zinc- and silicon-codoped wurtzite AlN, with 8.33% and 8.33% of cation sites occupied, respectively, (0001) thin film under +1% biaxial strain, one quasirandom Al40Zn4Si4N48 supercell by r2SCAN+rVV10 -> mean Z*_⊥(N), perpendicular to c -2.54 e, mean Z*_zz of N (z ∥ c) -2.70 e
zinc- and hafnium-codoped wurtzite AlN, with 16.7% and 16.7% of cation sites occupied, respectively, (0001) thin film under +3% biaxial strain, one quasirandom Al32Zn8Hf8N48 supercell by r2SCAN+rVV10 -> mean Z*_⊥(N), perpendicular to c -2.68 e, mean Z*_zz of N (z ∥ c) -2.95 e
wurtzite-type Al0.75Sc0.25N containing Zr at 6.25% of cation sites and charge-balancing cation vacancies at 2.08% of cation sites, (0001) thin film under +2% biaxial strain, one quasirandom Al32Sc12Zr3N48 supercell by r2SCAN+rVV10 -> mean Z*_⊥(N), perpendicular to c -2.76 e, mean Z*_zz of N (z ∥ c) -3.04 e
wurtzite Al0.75Sc0.25N containing 8.33 at.% lanthanum relative to total cations, zero stress, one Al32Sc12La4N48 special quasirandom structure (SQS) by r2SCAN+rVV10 -> mean Z*_⊥(N), perpendicular to c -2.84 e, mean Z*_zz of N (z ∥ c) -2.98 e
wurtzite Al0.67Sc0.33N containing 16.7 at.% lanthanum relative to total cations, (0001) thin film under -1% biaxial strain, one quasirandom Al24Sc16La8N48 supercell by r2SCAN+rVV10 -> mean Z*_⊥(N), perpendicular to c -3.02 e, mean Z*_zz of N (z ∥ c) -3.13 e
magnesium- and hafnium-codoped wurtzite AlN, with 16.7% and 16.7% of cation sites occupied, respectively, (0001) thin film under -2% biaxial strain, one quasirandom Al32Mg8Hf8N48 supercell by r2SCAN+rVV10 -> mean Z*_⊥(N), perpendicular to c -2.63 e, mean Z*_zz of N (z ∥ c) -2.79 e
wurtzite Al0.67Sc0.33N containing 8.33 at.% gallium relative to total cations, (0001) thin film under 0% biaxial strain, one quasirandom Al28Sc16Ga4N48 supercell by r2SCAN+rVV10 -> mean Z*_⊥(N), perpendicular to c -2.76 e, mean Z*_zz of N (z ∥ c) -2.93 e
wurtzite Al0.67Sc0.33N containing 8.33 at.% lanthanum relative to total cations, (0001) thin film under +2% biaxial strain, one quasirandom Al28Sc16La4N48 supercell by r2SCAN+rVV10 -> mean Z*_⊥(N), perpendicular to c -2.89 e, mean Z*_zz of N (z ∥ c) -3.06 e
calcium- and tantalum-codoped wurtzite GaN, with 4.17% and 2.08% of cation sites occupied, respectively, zero stress, one Ga45Ca2TaN48 special quasirandom structure (SQS) by r2SCAN+rVV10 -> mean Z*_⊥(N), perpendicular to c -2.66 e, mean Z*_zz of N (z ∥ c) -2.80 e
magnesium- and tin-codoped wurtzite AlN, with 16.7% and 16.7% of cation sites occupied, respectively, zero stress, one Al32Mg8Sn8N48 special quasirandom structure (SQS) by r2SCAN+rVV10 -> mean Z*_⊥(N), perpendicular to c -2.54 e, mean Z*_zz of N (z ∥ c) -2.69 e
magnesium- and titanium-codoped wurtzite GaN, with 12.5% and 12.5% of cation sites occupied, respectively, zero stress, one Ga36Mg6Ti6N48 special quasirandom structure (SQS) by r2SCAN+rVV10 -> mean Z*_⊥(N), perpendicular to c -2.69 e, mean Z*_zz of N (z ∥ c) -2.86 e
magnesium- and titanium-codoped wurtzite AlN, with 16.7% and 16.7% of cation sites occupied, respectively, (0001) thin film under 0% biaxial strain, one quasirandom Al32Mg8Ti8N48 supercell by r2SCAN+rVV10 -> mean Z*_⊥(N), perpendicular to c -2.64 e, mean Z*_zz of N (z ∥ c) -2.82 e
magnesium- and tin-codoped wurtzite GaN, with 4.17% and 4.17% of cation sites occupied, respectively, zero stress, one Ga44Mg2Sn2N48 special quasirandom structure (SQS) by r2SCAN+rVV10 -> mean Z*_⊥(N), perpendicular to c -2.63 e, mean Z*_zz of N (z ∥ c) -2.77 e
magnesium- and hafnium-codoped wurtzite AlN, with 8.33% and 8.33% of cation sites occupied, respectively, (0001) thin film under -2% biaxial strain, one quasirandom Al40Mg4Hf4N48 supercell by r2SCAN+rVV10 -> mean Z*_⊥(N), perpendicular to c -2.58 e, mean Z*_zz of N (z ∥ c) -2.74 e
wurtzite AlN with Ca on 16.7% of the cation sites and Si on 16.7% of the cation sites, (0001) film at +3% biaxial strain, one quasi-random Al32Ca8Si8N48 cell by r2SCAN+rVV10 -> mean Z*_⊥(N), perpendicular to c -2.62 e, mean Z*_zz of N (z ∥ c) -2.72 e
magnesium- and zirconium-codoped wurtzite GaN, with 8.33% and 8.33% of cation sites occupied, respectively, zero stress, one Ga40Mg4Zr4N48 special quasirandom structure (SQS) by r2SCAN+rVV10 -> mean Z*_⊥(N), perpendicular to c -2.69 e, mean Z*_zz of N (z ∥ c) -2.86 e
wurtzite Al0.75Sc0.25N containing 16.7 at.% gallium relative to total cations, (0001) thin film under -3% biaxial strain, one quasirandom Al28Sc12Ga8N48 supercell by r2SCAN+rVV10 -> mean Z*_⊥(N), perpendicular to c -2.71 e, mean Z*_zz of N (z ∥ c) -2.82 e
wurtzite AlN with In on 16.7% of the cation sites and Y on 16.7% of the cation sites, stress-free, one quasi-random Al32In8Y8N48 cell by r2SCAN+rVV10 -> mean Z*_⊥(N), perpendicular to c -2.71 e, mean Z*_zz of N (z ∥ c) -2.85 e
wurtzite GaN with Li on 8.33% of the cation sites and Nb on 8.33% of the cation sites, stress-free, one quasi-random Ga40Li4Nb4N48 cell by r2SCAN+rVV10 -> mean Z*_⊥(N), perpendicular to c -2.68 e, mean Z*_zz of N (z ∥ c) -2.87 e
wurtzite Al0.75Sc0.25N with Be on 4.17% of the cation sites and O on 4.17% of the anion sites, stress-free, one quasi-random Al34Sc12Be2N46O2 cell by r2SCAN+rVV10 -> mean Z*_⊥(N), perpendicular to c -2.68 e, mean Z*_zz of N (z ∥ c) -2.85 e, mean Z*_⊥(O), perpendicular to c -2.23 e, mean Z*_zz of O (z ∥ c) -2.48 e
wurtzite Al0.67Sc0.33N containing 2.08 at.% lutetium relative to total cations, zero stress, one Al31Sc16LuN48 special quasirandom structure (SQS) by r2SCAN+rVV10 -> mean Z*_⊥(N), perpendicular to c -2.77 e, mean Z*_zz of N (z ∥ c) -2.93 e
wurtzite Al0.67Sc0.33N containing 8.33 at.% yttrium relative to total cations, (0001) thin film under +1% biaxial strain, one quasirandom Al28Sc16Y4N48 supercell by r2SCAN+rVV10 -> mean Z*_⊥(N), perpendicular to c -2.82 e, mean Z*_zz of N (z ∥ c) -3.00 e
wurtzite AlN with Ca on 8.33% of the cation sites and Hf on 8.33% of the cation sites, (0001) film at +3% biaxial strain, one quasi-random Al40Ca4Hf4N48 cell by r2SCAN+rVV10 -> mean Z*_⊥(N), perpendicular to c -2.63 e, mean Z*_zz of N (z ∥ c) -2.86 e
wurtzite Al0.67Sc0.33N containing 8.33 at.% boron relative to total cations, (0001) thin film under -2% biaxial strain, one quasirandom Al28Sc16B4N48 supercell by r2SCAN+rVV10 -> mean Z*_⊥(N), perpendicular to c -2.78 e, mean Z*_zz of N (z ∥ c) -2.90 e